the reaction SiHCl3* → SiHCl2* + Cl* on Si-terminated NiSi2(111) precovered with 8.7 Cl per nm², 1.15 nm² cell; harmonic transition-state theory on rev-vdW-DF2 (remark: this method missed its lab check on clean surfaces' barriers; the barrier may be too high, as the path starts above the reactants' lowest state; the surface itself rearranges; the layer rearranges into a higher form than its reference, and a lower one may exist); log10 of the reactive sticking coefficient at 300 °C, neglecting site blocking by the layer -26.8